Calculated properties

According to DFT (r2SCAN), the niobium cobalt aluminum germanide Nb3Co10Al8Ge3 [P-4m2, tetragonal] has a formation energy from the elements of -0.45 eV atom⁻¹.
According to r2SCAN+U+rVV10, the iron tin bromide Fe2SnBr8 [C2/m, monoclinic] has a formation energy from the elements of -0.66 eV atom⁻¹.
At the DFT-PBE level, antiperovskite Sr3PbO [Pm-3m] shows a formation energy from the elements of -1.45 eV atom⁻¹.
At the DFT (r2SCAN) level, the potassium manganese copper phosphide KMn2CuP2 [I4/mmm, tetragonal] shows a formation energy from the elements of -0.52 eV atom⁻¹.
According to hybrid DFT (HSE06), alpha-lithium azide has a formation energy from the elements of -0.04 eV atom⁻¹. Measurements on it find a formation enthalpy of 2.6 kcal/mol (298 K).
At the r2SCAN+U level, dicalcium ferrite (Ca2Fe2O5) [Ima2, orthorhombic] shows a formation energy from the elements of -2.45 eV atom⁻¹. As measured, Ca2Fe2O5 (Pnma) has a formation enthalpy of -2130.1 kJ/mol (298 K).
At the DFT-PBE level, Mn2 O6 S1 [P-42m, tetragonal] shows a formation energy from the elements of -1.44 eV atom⁻¹.
At the hybrid DFT (HSE06) level, KNO2 [Cm] shows a formation energy from the elements of -0.91 eV atom⁻¹. As measured, it has a formation enthalpy of -370.2 kJ/mol, or -0.9592 eV/atom (monoclinic, 298 K).